{"compound": "Fe9ZnSi2", "space_group": "I4/mmm", "method": "r²SCAN", "partial DOS of Fe 3d states at E_F per eV and Fe atom": 0.61, "partial DOS of Zn 3d states at E_F per eV and Zn atom": 0.014, "partial DOS of Si 3p states at E_F per eV and Si atom": 0.23}
{"compound": "Ag3ZnF6", "space_group": "P21/c", "method": "r²SCAN", "dE_g/dP [meV/GPa]": 8.0, "calculated band-gap deformation potential dE_g/d ln V [eV]": -0.57, "calculated slope of the minimum direct gap vs. ln(V/V_0) [eV]": -0.59, "normalized volume derivative of the magnetic moment, (V/M)(dM/dV)": 0.12, "B [GPa]": 71.1}
{"compound": "Sr2CuAs2", "space_group": "C2/m", "method": "r2SCAN+rVV10", "N(E_F) [per eV per atom]": 0.036}
{"compound": "CuGa3", "space_group": "P4/mmm", "method": "r²SCAN", "unscreened plasma frequency [eV]": 9.76, "r.m.s. Fermi speed [×10⁵ m/s]": 13.9, "electrical resistivity times electron MFP [×10⁻¹⁶ Ω m²]": 7.64, "ω_p,min [eV]": 8.02, "maximum plasma energy ħω_p [eV]": 10.52, "ρ_0λ along the best axis [×10⁻¹⁶ Ω m²]": 6.77}
{"compound": "Fr2TaPo3O12", "space_group": "R-3m", "method": "r²SCAN", "free-carrier plasma energy without interband screening [eV]": 1.60, "lowest principal unscreened plasma frequency [eV]": 1.53, "energy of the lowest-lying plasmon [eV]": 13.71, "threshold photon energy ħω_ib for interband absorption [eV]": 0.61, "solar absorptance of an opaque sample [%]": 82, "luminous transmittance of a 10 nm thick film [%]": 76}
{"compound": "RuBr3", "space_group": "P63/mcm", "method": "r2SCAN+rVV10", "avg. Bader vol. (Ru) [Å³]": 14.0, "avg. Bader vol. (Br) [Å³]": 30.0}
{"compound": "low-temperature monoclinic BaBiO3", "space_group": "P21/c", "method": "r²SCAN", "bandgap (r2SCAN, SOC not included) [eV]": 0.31}
{"compound": "PSF3", "space_group": "P21/c", "method": "r2SCAN+rVV10", "V_zz at the P nucleus [×10²¹ V/m²]": -7.99, "phosphorus electric field gradient (EFG) asymmetry parameter": 0.02, "V_zz at the S nucleus [×10²¹ V/m²]": 18.1, "sulfur electric field gradient (EFG) asymmetry parameter": 0.03, "magnitude of C_Q(S) [MHz]": 30.4, "highest zero-field quadrupole resonance frequency of the S nuclei [MHz]": 15.2}
{"compound": "ordered Sc2CTe0.5S0.5", "space_group": "P-6m2", "method": "r²SCAN", "Im ε_inter at ħω = 3 eV": 7.6, "Im ε_inter at ħω = 5 eV": 8.4}
{"compound": "CsReF8", "space_group": "P4/nmm", "method": "r²SCAN", "average electron effective mass [m_e]": 15.00}
{"compound": "Zr2RhPt5", "space_group": "Pbam", "method": "r²SCAN", "cell volume per atom [A^3/atom]": 16.0}
{"compound": "ordered Hf0.5Zr0.5Si2", "space_group": "Amm2", "method": "r²SCAN", "volume-normalised absorption cross-section of a small spherical particle in water over 400–700 nm [μm²/μm³]": 9.8, "volume-normalised absorption cross-section of a small spherical particle in water over 700–1350 nm [μm²/μm³]": 4.1}
{"compound": "ordered NaTaSe0.5S1.5", "space_group": "P3m1", "method": "r²SCAN", "bandgap (r2SCAN, SOC not included) [eV]": 0.73}
{"compound": "SrPt2Zn2", "space_group": "I4/mmm", "method": "r²SCAN", "unscreened plasma frequency [eV]": 4.19, "r.m.s. Fermi speed [×10⁵ m/s]": 6.93, "electrical resistivity times electron MFP [×10⁻¹⁶ Ω m²]": 21.4, "ω_p,min [eV]": 2.16, "maximum plasma energy ħω_p [eV]": 4.90, "ρ_0λ along the best axis [×10⁻¹⁶ Ω m²]": 15.9}
{"compound": "Sn2Te3", "space_group": "Pnma", "method": "r2SCAN+rVV10", "formation energy relative to the convex hull [meV atom⁻¹]": 103, "E_coh [eV atom⁻¹]": 3.02, "calculated density [g/cc]": 6.09, "formation energy with SOC [eV atom⁻¹]": -0.123}
{"compound": "Cs2AgAu", "space_group": "Amm2", "method": "HSE", "calculated energy gap [eV]": 0.00}
{"compound": "Pb3Fe2F12", "space_group": "P-1", "method": "r2SCAN+U", "B/G ratio": 1.72, "longitudinal speed of sound [km/s]": 3.32, "shear-wave speed c_s [km/s]": 1.90, "average elastic wave velocity v_m [km/s]": 2.11, "Debye temperature (Θ_D) [K]": 260, "κ_min [W/mK]": 0.68}
{"compound": "Sc3IrIn3Si2", "space_group": "P-62m", "method": "r²SCAN", "closest In–Si contact distance [Å]": 2.65, "closest Ir–In contact distance [Å]": 2.73, "closest Sc–Ir contact distance [Å]": 2.82}
{"compound": "Gd4CoI5", "space_group": "P-1", "method": "HSE", "calculated E_g^dir [eV]": 0.31}
{"compound": "RaPbI4", "space_group": "C2/m", "method": "r2SCAN+rVV10 shifted to the HSE06 gap", "photon energy at which the direct absorption coefficient reaches 1 μm⁻¹ [eV]": 3.53, "calculated energy difference ΔE (absorption onset minus band gap) [eV]": 0.22, "photon energy at which the direct absorption coefficient reaches 10 μm⁻¹ [eV]": 4.04, "589 nm absorption coefficient due to k-conserving transitions [per μm]": 0.00, "photovoltaic efficiency limit of a 0.5 μm film from direct optical transitions [%]": 1.0}
{"compound": "C12H17ClO3", "space_group": "P-1", "method": "r2SCAN+rVV10 shifted to the HSE06 gap", "photon energy at which the direct absorption coefficient reaches 1 μm⁻¹ [eV]": 5.28, "calculated energy difference ΔE (absorption onset minus band gap) [eV]": 0.05, "photon energy at which the direct absorption coefficient reaches 10 μm⁻¹ [eV]": 7.14, "589 nm absorption coefficient due to k-conserving transitions [per μm]": 0.00, "photovoltaic efficiency limit of a 0.5 μm film from direct optical transitions [%]": 0.0}
{"compound": "AuBi2As", "space_group": "R-3m", "method": "r2SCAN+rVV10", "magnitude of C_Q(As) [MHz]": 4.10, "highest zero-field quadrupole resonance frequency of the As nuclei [MHz]": 2.05}
{"compound": "YAgS2", "space_group": "P-421m", "method": "r²SCAN", "dE_g/dP [meV/GPa]": -8.4, "calculated band-gap deformation potential dE_g/d ln V [eV]": 0.59, "calculated slope of the minimum direct gap vs. ln(V/V_0) [eV]": 0.59, "B [GPa]": 70.6}
{"compound": "Mg3Ag4Ge", "space_group": "I4/mmm", "method": "r²SCAN", "cell volume per atom [A^3/atom]": 17.8}
{"compound": "Ag3Au2Ge", "space_group": "Imma", "method": "r²SCAN", "per-atom electron population of the occupied Ag(4d) states": 9.8, "mean energy of the filled silver 4d states measured from the Fermi level [eV]": -4.79, "per-atom electron population of the occupied Au(5d) states": 9.7, "mean energy of the filled gold 5d states measured from the Fermi level [eV]": -4.74, "per-atom electron population of the occupied Ge(4s) states": 1.7, "mean energy of the filled germanium 4s states measured from the Fermi level [eV]": -8.79}
{"compound": "Ca4Pd2Ga3", "space_group": "C2/m", "method": "r²SCAN", "N(E_F) [per eV per atom]": 0.44}
{"compound": "MnNi12In3", "space_group": "P4/mmm", "method": "r²SCAN", "unscreened plasma frequency [eV]": 4.07, "r.m.s. Fermi speed [×10⁵ m/s]": 3.56, "electrical resistivity times electron MFP [×10⁻¹⁶ Ω m²]": 12.5, "ω_p,min [eV]": 3.61, "maximum plasma energy ħω_p [eV]": 4.28, "ρ_0λ along the best axis [×10⁻¹⁶ Ω m²]": 11.1}
{"compound": "CsSi", "space_group": "P-43n", "method": "r2SCAN + spin-orbit coupling", "spin splitting ΔE_VB [meV]": 0.00, "spin splitting of the conduction band [meV]": 0.00}
{"compound": "sarcopside Fe3(PO4)2", "space_group": "P21/c", "method": "r2SCAN+U", "formation energy relative to the convex hull [meV atom⁻¹]": 0.0, "calculated density [g/cc]": 3.91, "expt.": "density 3.94 g/cm³ (sarcopside, calculated from X-ray cell)"}
{"compound": "Pd4Pt2Ag", "space_group": "R-3m", "method": "r²SCAN", "local magnetic moment on Pt [Bohr magnetons]": 0.29}
{"compound": "ZrTi2Mn", "space_group": "Immm", "method": "r²SCAN", "N(E_F) [per eV per atom]": 0.63}
{"compound": "BaPd2Sb2", "space_group": "I4/mmm", "method": "r2SCAN+rVV10", "mean imaginary dielectric constant ε₂ due to interband transitions at wavelengths of 800 to 2500 nm": 17}